Nb12Si11B(231) (Amm2) by r²SCAN → surface energy 1.5 J/m^2
LaAcCoAlO6(102) (P4_2/mmc), non-spin-polarized by r²SCAN → surface energy 1.8 J/m^2